[r2SCAN+rVV10] bare Mo(110), surface Mo atom (bonded to 10 Mo, and to N of the adsorbate; 0.2 Å above the adsorbate-free surface's top heavy atom; one of 2 alike) beside intact adsorbed Ti(NMe2)4, coverage 0.89 per nm²: shortest bond length Mo-Mo = 2.68 Å, longest bond length Mo-Mo = 3.20 Å, bond length Mo-N (to the adsorbate) = 2.25 Å